Simulation summary

Crystal	Case	Method	Remark	Result
amorphous ternary oxide containing indium and gallium in a mole ratio of 2 to 1	O atom (bonded to 2 In and 1 Ga; 3.69 Å from the defect) at interstitial H (charge -1; as a hydroxyl; nearest metals In at 2.6 Å, In at 2.8 Å, In at 2.8 Å, In at 2.8 Å and Ga at 2.8 Å)	LAK on r2SCAN geometries	such values missed their lab check; a learned potential made the glass; metals trap two of the electrons, and in HSE06 such forms are almost never as stable as charge +1; includes a lasting rearrangement of the glass	quadrupole coupling C_Q of ¹⁷O 4.50 MHz
Ga2O3 with an amorphous structure	O atom (bonded to 3 Ga at 1.85 to 1.97 Å), non-defective cell, melt-quench realization 5	LAK on r2SCAN geometries	such values missed their lab check; a learned potential made the glass	quadrupole coupling C_Q of ¹⁷O 4.79 MHz
amorphous ternary oxide containing indium and zinc in a mole ratio of 1 to 1	O atom (bonded to 3 In and 1 Zn; 3.22 Å from the defect) at an O vacancy with one H 2.3 Å away (charge -1; as H on metal; the missing O was bonded to 1 In and 3 Zn; the metals nearest to the vacant site are In at 1.5 Å, Zn at 1.7 Å, Zn at 1.9 Å, Zn at 2.4 Å and Zn at 3.4 Å)	HSE06 on r2SCAN geometries	such values missed their lab check; a learned potential made the glass; it may ionize in a larger cell; metals trap two of the electrons, and in HSE06 such forms are almost never as stable as charge +1	quadrupole coupling C_Q of ¹⁷O 2.98 MHz
amorphous In-Ga-Zn-O (In:Ga:Zn = 1:2:1)	O atom (bonded to 1 In, 1 Ga and 1 Zn; 2.70 Å from the defect) at an O vacancy (charge +2; the missing O was bonded to 1 In and 2 Ga; nearest metals In at 2.4 Å, Ga at 2.4 Å, Zn at 2.7 Å, Zn at 2.8 Å and Zn at 3.0 Å)	HSE06 on r2SCAN geometries	such values missed their lab check; a learned potential made the glass	quadrupole coupling C_Q of ¹⁷O 5.18 MHz
amorphous In-Ga-Zn-O (In:Ga:Zn = 1:3:6)	O atom (bonded to 4 Zn; 2.96 Å from the defect) at an O vacancy holding one H (charge -1; as H on metal; the missing O was bonded to 2 Ga and 2 Zn; nearest metals Zn at 1.8 Å, Zn at 2.2 Å, Ga at 2.7 Å, Ga at 3.1 Å and Ga at 3.4 Å)	HSE06 on r2SCAN geometries	such values missed their lab check; a learned potential made the glass; it may ionize in a larger cell; metals trap two of the electrons, and in HSE06 such forms are almost never as stable as charge +1; the sign means little, as η is near 1	quadrupole coupling C_Q of ¹⁷O 1.27 MHz
amorphous In-Ga-Zn-O (In:Ga:Zn = 1:4:1)	O atom (bonded to 1 In, 1 Ga and 1 Zn; 2.99 Å from the defect) at interstitial H (charge +1; as a hydroxyl; nearest metals Ga at 2.4 Å, Zn at 2.5 Å, Ga at 3.1 Å, Ga at 3.2 Å and Ga at 3.3 Å)	DFT-r2SCAN	such values missed their lab check; a learned potential made the glass; includes a lasting rearrangement of the glass	quadrupole coupling C_Q of ¹⁷O 4.19 MHz; field-gradient asymmetry η 0.74
amorphous ternary oxide containing gallium and zinc in a mole ratio of 2 to 1	O atom (bonded to 2 Ga and 1 Zn; 2.53 Å from the defect) at an O vacancy holding one H (charge -1; as H on metal; the missing O was bonded to 2 Ga and 1 Zn; nearest metals Zn at 1.8 Å, Ga at 1.8 Å, Ga at 2.4 Å, Ga at 3.0 Å and Ga at 3.2 Å)	DFT-r2SCAN	such values missed their lab check; a learned potential made the glass; it may ionize in a larger cell; metals trap two of the electrons	quadrupole coupling C_Q of ¹⁷O 5.30 MHz; field-gradient asymmetry η 0.70
amorphous In-Ga-Zn oxide (In:Ga:Zn = 5:1:3)	O atom (bonded to 3 In and 1 Zn; 3.86 Å from the defect) at an O vacancy holding two H (charge +2; as one H on metal and a hydroxyl; the missing O was bonded to 2 In, 1 Ga and 1 Zn; nearest metals In at 2.2 Å, Zn at 2.2 Å, In at 2.3 Å, Ga at 2.3 Å and In at 3.4 Å)	HSE06 on r2SCAN geometries	such values missed their lab check; a learned potential made the glass	quadrupole coupling C_Q of ¹⁷O -3.07 MHz
amorphous In-Ga-Zn-O (In:Ga:Zn = 1:1:2)	O atom (neighbours Ga at 1.89 Å (which has 4 O), Zn at 2.01 Å (4 O), Zn at 2.02 Å (4 O), Zn at 2.20 Å (4 O); 2.74 Å from the defect) at an O vacancy holding two H (charge 0; as two H on metals; the missing O was bonded to 1 In, 1 Ga and 2 Zn; nearest metals In at 2.1 Å, Zn at 2.1 Å, Zn at 2.1 Å, Ga at 2.5 Å and Zn at 3.4 Å)	HSE06 on r2SCAN geometries	such values missed their lab check; a learned potential made the glass	quadrupole coupling C_Q of ¹⁷O 1.95 MHz; field-gradient asymmetry η 0.53
amorphous In-Zn oxide (In:Zn = 5:1)	O atom (bonded to 4 In at 2.08 to 2.59 Å), defect-free, quenched sample 5	r2SCAN with semicore states	such values missed their lab check; a learned potential made the glass	quadrupole coupling C_Q of ¹⁷O 1.85 MHz
amorphous In-Ga-Zn oxide (In:Ga:Zn = 10:1:1)	O atom (bonded to 4 In; 3.04 Å from the defect) at an O vacancy with one H 2.5 Å away (charge -1; as H on metal; the missing O was bonded to 2 In and 1 Ga; the metals nearest to the vacant site are In at 1.4 Å, Ga at 1.6 Å, In at 2.2 Å, In at 3.2 Å and In at 3.5 Å)	HSE06 on r2SCAN geometries	such values missed their lab check; a learned potential made the glass; metals trap two of the electrons, and in HSE06 such forms are almost never as stable as charge +1	quadrupole coupling C_Q of ¹⁷O -1.90 MHz
amorphous ternary oxide containing gallium and zinc in a mole ratio of 5 to 1	O atom (bonded to 2 Ga and 1 Zn; 2.84 Å from the defect) at interstitial H (charge -1; as H on metal; nearest metals Ga at 1.5 Å, Ga at 2.4 Å, Ga at 2.6 Å, Ga at 3.0 Å and Ga at 3.1 Å)	HSE06 on r2SCAN geometries	such values missed their lab check; a learned potential made the glass; usually not the lowest form at this charge	quadrupole coupling C_Q of ¹⁷O 5.10 MHz
amorphous Ga-Zn oxide (Ga:Zn = 1:5)	O atom (bonded to 1 Ga and 2 Zn; 3.06 Å from the defect) at an O vacancy with one H 2.4 Å away (charge -1; as H on metal; the missing O was bonded to 4 Zn; the metals nearest to the vacant site are Zn at 1.6 Å, Zn at 1.6 Å, Zn at 1.8 Å, Zn at 2.3 Å and Zn at 3.2 Å)	LAK on r2SCAN geometries	such values missed their lab check; a learned potential made the glass; the structure isn't a minimum in HSE06; it may ionize in a larger cell; metals trap two of the electrons, and in HSE06 such forms are almost never as stable as charge +1	quadrupole coupling C_Q of ¹⁷O 4.30 MHz
amorphous ternary oxide containing indium and zinc in a mole ratio of 1 to 3	O atom (bonded to 1 In and 3 Zn; to 1 In and 4 Zn without the defect; 3.19 Å from the defect) at an O vacancy holding two H (charge 0; as two H on metals; the missing O was bonded to 1 In and 3 Zn; nearest metals In at 2.0 Å, Zn at 2.1 Å, Zn at 2.1 Å, Zn at 2.3 Å and In at 3.3 Å)	DFT-r2SCAN	such values missed their lab check; a learned potential made the glass	quadrupole coupling C_Q of ¹⁷O 2.83 MHz; field-gradient asymmetry η 0.14
amorphous ternary oxide containing gallium and zinc in a mole ratio of 1 to 1	O atom (bonded to 2 Ga and 1 Zn; 2.75 Å from the defect) at an O vacancy holding two H (charge 0; as two H on metals; the missing O was bonded to 2 Ga and 1 Zn; nearest metals Ga at 1.8 Å, Zn at 2.0 Å, Zn at 3.0 Å, Zn at 3.1 Å and Ga at 3.2 Å)	DFT-r2SCAN	such values missed their lab check; a learned potential made the glass; includes a lasting rearrangement of the glass	quadrupole coupling C_Q of ¹⁷O 4.86 MHz; field-gradient asymmetry η 0.52
amorphous ternary oxide containing indium and gallium in a mole ratio of 1 to 5	O atom (bonded to 1 In and 2 Ga; 3.77 Å from the defect) at interstitial H (charge -1; as a hydroxyl; nearest metals Ga at 2.4 Å, Ga at 2.7 Å, In at 2.7 Å, Ga at 2.8 Å and In at 3.2 Å)	HSE06 on r2SCAN geometries	such values missed their lab check; a learned potential made the glass; it may ionize in a larger cell; metals trap two of the electrons, and in HSE06 such forms are almost never as stable as charge +1	quadrupole coupling C_Q of ¹⁷O 4.00 MHz
amorphous In-Ga-Zn-O (In:Ga:Zn = 2:1:2)	O atom (bonded to 2 In and 1 Zn; 3.33 Å from the defect) at two interstitial H from a split H2 (charge 0; as one H on metal and a hydroxyl; the metals nearest to either H are Zn at 1.6 Å, In at 2.7 Å, In at 2.8 Å, Zn at 2.8 Å and In at 3.1 Å)	DFT-r2SCAN	such values missed their lab check; a learned potential made the glass	quadrupole coupling C_Q of ¹⁷O 5.85 MHz; field-gradient asymmetry η 0.68
amorphous In-Ga-Zn oxide (In:Ga:Zn = 4:1:1)	O atom (bonded to 4 In; 2.74 Å from the defect) at an O vacancy with one H 3.5 Å away (charge -1; as H on metal; the missing O was bonded to 2 In and 1 Ga; the metals nearest to the vacant site are In at 1.7 Å, In at 1.8 Å, In at 2.1 Å, In at 3.0 Å and In at 3.6 Å)	LAK on r2SCAN geometries	such values missed their lab check; a learned potential made the glass; it may ionize in a larger cell; metals trap two of the electrons, and in HSE06 such forms are almost never as stable as charge +1	quadrupole coupling C_Q of ¹⁷O 3.03 MHz
amorphous ternary oxide containing indium and zinc in a mole ratio of 1 to 2	O atom (bonded to 1 In and 3 Zn at 2.06 to 2.20 Å), non-defective cell, melt-quench realization 7	r2SCAN with semicore states	such values missed their lab check; a learned potential made the glass	quadrupole coupling C_Q of ¹⁷O 4.76 MHz
amorphous In-Ga-Zn-O (In:Ga:Zn = 5:1:6)	O atom (bonded to 2 In and 1 Zn; 2.85 Å from the defect) at interstitial H (charge -1; as H on metal; nearest metals Zn at 1.6 Å, In at 2.0 Å, In at 3.3 Å, In at 3.3 Å and Zn at 3.4 Å)	HSE06 on r2SCAN geometries	such values missed their lab check; a learned potential made the glass; usually not the lowest form at this charge; the sign means little, as η is near 1	quadrupole coupling C_Q of ¹⁷O -3.17 MHz
amorphous In-Ga-Zn-O (In:Ga:Zn = 3:2:1)	O atom (bonded to 1 In and 2 Ga; 3.75 Å from the defect) at an O vacancy holding two H (charge 0; as two H on metals; the missing O was bonded to 1 In and 2 Ga; nearest metals Ga at 2.1 Å, In at 2.1 Å, Ga at 2.4 Å, Ga at 3.2 Å and In at 3.7 Å)	LAK on r2SCAN geometries	such values missed their lab check; a learned potential made the glass	quadrupole coupling C_Q of ¹⁷O 5.52 MHz
amorphous InGaZnO4 cooled from the melt at 270 K/ps	O atom (bonded to 2 Ga and 1 Zn; 2.63 Å from the defect) at an O vacancy with one H 4.6 Å away (charge +1; as H on metal; the missing O was bonded to 1 In and 3 Zn; the metals nearest to the vacant site are Zn at 1.9 Å, Zn at 2.3 Å, In at 2.6 Å, Zn at 2.9 Å and Ga at 3.2 Å)	LAK on r2SCAN geometries	such values missed their lab check; a learned potential made the glass; includes a lasting rearrangement of the glass	quadrupole coupling C_Q of ¹⁷O 5.63 MHz
amorphous ternary oxide containing indium and zinc in a mole ratio of 2 to 1	O atom (bonded to 2 In and 2 Zn; 3.93 Å from the defect) at an O vacancy holding one H (charge +1; as H on metal; the missing O was bonded to 3 In and 1 Zn; nearest metals In at 2.1 Å, Zn at 2.4 Å, In at 2.6 Å, In at 2.7 Å and In at 3.0 Å)	DFT-r2SCAN	such values missed their lab check; a learned potential made the glass; includes a lasting rearrangement of the glass	quadrupole coupling C_Q of ¹⁷O -4.00 MHz; field-gradient asymmetry η 0.21
amorphous ternary oxide containing gallium and zinc in a mole ratio of 1 to 2	O atom (bonded to 2 Ga and 1 Zn; 2.80 Å from the defect) at interstitial H (charge -1; as H on metal; nearest metals Ga at 1.6 Å, Zn at 2.9 Å, Zn at 3.1 Å, Ga at 3.2 Å and Zn at 3.4 Å)	LAK on r2SCAN geometries	such values missed their lab check; a learned potential made the glass; usually not the lowest form at this charge	quadrupole coupling C_Q of ¹⁷O 4.44 MHz